First-principles data

Compound & System & Method & Remark & Activation energy from the adsorbed state [eV] & Energy of the transition state with respect to the infinitely separated reactants [eV] & E$_a$,rev [eV] \\
\hline
F-terminated Si(100)-(2×1) (one F per dimer atom) & etch step (*Si)2(*SiF)CF + HF(g) → (*Si)(*SiF)CHF + *SiF (HF breaking the C-Si back bond; C in place of the reacting Si atom), in-plane cell area of 1.18 nm² & rev-vdW-DF2//r2SCAN+rVV10 & r2SCAN+rVV10 missed its lab check on barriers & 1.69 & 1.34 & 2.11 \\